Computed values

DFT-PBEsol gives Ta-site W impurity at the edge dislocation (b = 1/2⟨111⟩) in Ta in Im-3m (slip vector 1/2⟨111⟩ on (110), line sense along ⟨112⟩, one defect per 8.0 Å of dislocation length) a distance from W to its nearest atom (at the core) of 2.66 Å, a Löwdin charge of W (at the core) of 0.12 e, a distance of its best site from the core's centre of 3.1 Å and an excess Voronoi volume of its best site in the clean core of -3.8 %.
r2SCAN+rVV10 predicts that the reaction C6H11O* + H2O → C6H12O + OH* at a full inhibitor layer of 3-hexyne (bound by hexyne + H* → C6H11*; 2.5 per nm²) on amorphous HfO2 with 6.7 OH per nm² (1.19 nm² cell) (remark: one patch of a glass that a learned potential made) has a Bader charge of the reacting Hf atom at the transition state of 2.74 e and a Bader charge of the reacting H atom at the transition state of 0.63 e.
transition-state theory on r2SCAN+rVV10 predicts that the reaction Si2H6 → SiH3* + SiH3* on bare Si(100), with buckled dimers (p(2×2)) (1.18 nm² cell, gas at 10 Pa) (remark: this method missed its lab check on sticking probabilities; a lower path may exist; an approximate top, which may be no true saddle) has a log10 of the prefactor of the reaction from the adsorbed state in s⁻¹ (250 °C) of 12.7 and a log10 of the rate constant of the reaction from the adsorbed state in s⁻¹ (250 °C) of 6.7.
r2SCAN with HSE06 band edges gives silver at the cadmium position in cubic CdS in F-43m (optimal growth conditions for doping, Ag at -0.17 eV and Cd at -1.58 eV on a chemical-potential scale where the pure elements are 0) (remark: the defect may not keep this charge in a larger cell; not checked against measurements) a formation energy with Fermi level at valence band top (charge +1) of 1.05 eV.
optB88-vdW on rev-vdW-DF2 geometries gives an ordered monolayer of the phosphonic acid C18H39O3P (R-PO(OH)2 → RPO3H* + H*, R = octadecyl, H* on a surface anion) on bare wurtzite ZnO(10-10) (packing density 2.98 molecules/nm², 1 per supercell) (remark: this kind of calculation missed its lab check; such changes were mostly too negative) a change in work function on coating (the step in the vacuum level, with no band bending) of -0.56 eV.
B2GP-PLYP-D3(BJ)//ωB97X-D3(BJ) gives Cl⁻ formation from gaseous MoCl2(CO) by electron-induced ion-pair dissociation, leaving MoCl(CO)⁺ (remark: not checked against measurements; a ground state's spin is unsure) a thermochemical threshold energy at 0 K of 8.02 eV.
r2SCAN+rVV10 gives CH4 adsorbed on β-Si3N4(0001) with 6.0 F and 6.0 NH per nm² (coverage 0.67 per nm², intact) a shortest nonbonded distance from adsorbate H to surface H of 2.19 Å and a largest change in C-H bond length on adsorption of 0.002 Å.
PBEsol on r2SCAN+rVV10 geometries predicts that a free-standing (101) film of 6 cation layers cut from tetragonal (P42/nmc) ZrO2 (indexed on a 3.6 × 3.6 × 5.2 Å cell, bare, doped with 1 Si for Zr per 45 Å² cell, dopants in the second cation layer) (remark: the same calculation in r2SCAN+rVV10 missed its lab check) has a segregation energy from the film's middle (negative if favorable) of -0.151 eV per Si.
DFT-PBEsol gives wurtzite AlN alloyed with Zn and Ti at 16.7% and 16.7% of the cation sites, respectively ((0001) film, +2% biaxial strain, one Al32Zn8Ti8N48 SQS, single-domain) (remark: the same calculation in r2SCAN+rVV10 missed its lab check) a piezoelectric constant d33,f of a clamped film (along its normal) of 11.03 pm/V.
ωB97M-V//ωB97X-D3(BJ) predicts that the gas-phase abstraction reaction of O atoms with SiH4 to give SiH3 and OH has a reaction enthalpy at 298 K of -42.7 kJ/mol, a Gibbs energy of reaction at 100 °C and 1 bar of -55.8 kJ/mol, a Gibbs energy of reaction at 200 °C and 1 bar of -59.4 kJ/mol, a Gibbs energy of reaction at 300 °C and 1 bar of -63.0 kJ/mol and a Gibbs energy of reaction at 400 °C and 1 bar of -66.6 kJ/mol.
PBE0-D3(BJ)/SMD//B3LYP-D4 gives HF2⁻-mediated Si–O bond scission in the SiO2 model cluster Si(OH)F2-OSiH3 in water (1 further explicit water, etchant at 1 mol/L, associative path) (remark: this method missed its lab check; with so few waters the separated reactants lie too high, so the etchant seems too reactive) a Gibbs energy barrier at 25 °C (largest rise from the reactants or any minimum reached first) of 38.1 kJ/mol and a log10 of the Eyring rate per bond in s⁻¹ (25 °C, 1 mol/L of etchant) of 6.1.
r2SCAN on r2SCAN+rVV10 geometries gives the reaction Si-O + H2O → Si-OH + H-O of one molecule with one Si-O bond in a-SiOₓ (x = 1.75, Si40O70 model) (at a typical Si–O–Si linkage of 139°, breaking bond 1.63 Å, target Si bonded to 4 O, leaving O to 2 Si) (remark: the same calculation in r2SCAN+rVV10 missed its lab check on reaction energies; the glass is a bond-switching model; other bonds change too) a reaction energy (from the free gas and the empty glass, negative if favourable) of 0.87 eV.